Calculated properties

IrPtSi (#216) | DFT (r2SCAN) | elastic constant C44: 67.38 GPa | Poisson's ratio (Hill average): 0.330 | longitudinal speed of sound in a polycrystal: 5.057 km/s | transverse speed of sound in a polycrystal: 2.546 km/s | elastic Debye temperature: 344.8 K
Pd₂CoAu (#123) | EAM (force field) | elastic constant C44: 69.87 GPa | Poisson's ratio (Hill average): 0.380 | longitudinal speed of sound in a polycrystal: 4.306 km/s | transverse speed of sound in a polycrystal: 1.896 km/s | elastic Debye temperature: 261.3 K
Zr₂GaC (#166) | PET-MAD-S 1.6 (machine-learned potential) | elastic constant C44: 68.14 GPa | Poisson's ratio (Hill average): 0.234 | longitudinal speed of sound in a polycrystal: 6.060 km/s | transverse speed of sound in a polycrystal: 3.573 km/s | elastic Debye temperature: 458.1 K
SrScZn₂Ga₂ (#164) | PET-OMat-S (machine-learned potential) | elastic constant C44: 26.49 GPa | Poisson's ratio (Hill average): 0.206 | longitudinal speed of sound in a polycrystal: 4.415 km/s | transverse speed of sound in a polycrystal: 2.687 km/s | elastic Debye temperature: 318.2 K
GeBiTe3 (P-31m) | rVV10 | elastic constant C44: 12.33 GPa | Poisson's ratio (Hill average): 0.289
IrRhCu₂ (#99) | PET-OMat-S (machine-learned potential) | elastic constant C44: 116.2 GPa | Poisson's ratio (Hill average): 0.294 | longitudinal speed of sound in a polycrystal: 4.894 km/s | transverse speed of sound in a polycrystal: 2.645 km/s | elastic Debye temperature: 371.8 K
Ga₇PAs₅Sb (#160) | PET-OMat-S (machine-learned potential) | elastic constant C44: 32.90 GPa | Poisson's ratio (Hill average): 0.240 | Vickers hardness (empirical estimate): 5.491 GPa | longitudinal speed of sound in a polycrystal: 4.626 km/s | transverse speed of sound in a polycrystal: 2.705 km/s | elastic Debye temperature: 308.6 K
Ag₂ScSn (#123) | PET-OMat-S (machine-learned potential) | elastic constant C44: 34.98 GPa | Poisson's ratio (Hill average): 0.343 | longitudinal speed of sound in a polycrystal: 3.744 km/s | transverse speed of sound in a polycrystal: 1.829 km/s | elastic Debye temperature: 224.2 K
MnPt₈ (#139) | MACE-MPA-0 (machine-learned potential) | elastic constant C44: 91.06 GPa | Poisson's ratio (Hill average): 0.370 | longitudinal speed of sound in a polycrystal: 4.159 km/s | transverse speed of sound in a polycrystal: 1.889 km/s | elastic Debye temperature: 254.7 K
ordered InAs₀.₈Sb₀.₂ (#119) | DFT-PBEsol | elastic constant C44: 32.43 GPa | Poisson's ratio (Hill average): 0.297 | Vickers hardness (empirical estimate): 3.719 GPa | longitudinal speed of sound in a polycrystal: 3.898 km/s | transverse speed of sound in a polycrystal: 2.094 km/s | elastic Debye temperature: 225.4 K
CaMgCu (#107) | PET-OMat-S (machine-learned potential) | elastic constant C44: 23.55 GPa | Poisson's ratio (Hill average): 0.280 | longitudinal speed of sound in a polycrystal: 4.495 km/s | transverse speed of sound in a polycrystal: 2.485 km/s | elastic Debye temperature: 292.3 K
Rb₂CdF₄ (#139) | SevenNet-0 (machine-learned potential) | elastic constant C44: 13.18 GPa | Poisson's ratio (Hill average): 0.304 | longitudinal speed of sound in a polycrystal: 3.643 km/s | transverse speed of sound in a polycrystal: 1.933 km/s | elastic Debye temperature: 234.9 K
Au₃Zn (#123) | PET-OMAD-S (machine-learned potential) | elastic constant C44: 41.95 GPa | Poisson's ratio (Hill average): 0.437 | longitudinal speed of sound in a polycrystal: 3.229 km/s | transverse speed of sound in a polycrystal: 1.083 km/s | elastic Debye temperature: 145.4 K
Ni₂AuPb (#123) | SevenNet-0 (machine-learned potential) | elastic constant C44: 28.60 GPa | Poisson's ratio (Hill average): 0.409 | longitudinal speed of sound in a polycrystal: 3.375 km/s | transverse speed of sound in a polycrystal: 1.323 km/s | elastic Debye temperature: 177.5 K
calcium nitride bromide (#160) | PET-OMat-S (machine-learned potential) | elastic constant C44: 16.53 GPa | Poisson's ratio (Hill average): 0.269 | longitudinal speed of sound in a polycrystal: 5.166 km/s | transverse speed of sound in a polycrystal: 2.905 km/s | elastic Debye temperature: 349.2 K
Sc₂ZrTiAu₈ (#139) | PET-OMat-S (machine-learned potential) | elastic constant C44: 58.82 GPa | Poisson's ratio (Hill average): 0.335 | longitudinal speed of sound in a polycrystal: 3.806 km/s | transverse speed of sound in a polycrystal: 1.898 km/s | elastic Debye temperature: 240.2 K